r²SCAN predicts that Y₃Fe₂Ru₄ in P-1 has a largest atomic moment of 2.92 μB, a magnetisation of 0.45 T, a size of the spin polarisation at Fermi level of 15 % and a lead of parallel spins over the best other order of 14 meV per magnetic atom.

r²SCAN gives Rb3NaRu2O8 in P-3m1 a net moment of 0.00 μB/atom.

r2SCAN+rVV10 predicts that La₁₆FeCu₁₅Sb₃₂ in I-42m has a shear modulus of 37 GPa and a Young's modulus of 94 GPa.

r2SCAN+rVV10 predicts that CaNb₂Ir₂ in I4/mmm has a computed band gap of 0.00 eV.

HSE06 with independent particles, at 589 nm gives Ba₄H₆O in P6₃mc (wavelength: 589) a refractive index at 589 nm, if that lies below the direct gap, on HSE06's bands of 1.92 and a birefringence at 589 nm, if that lies below the direct gap, on HSE06's bands of 0.015.

B3LYP gives La₇Ag₈GaO₁₆ in Cm (remark: without LO-TO splitting) a top optical phonon of 634 cm-1.

PBEsol gives the (310) surface of Ni5B2 in C2/c (no spin) a surface energy of 2.70 J/m2.

r2SCAN+rVV10 predicts that Li₂Pd₃Sn₂ in R3m has a net moment of 0.00 μB/atom.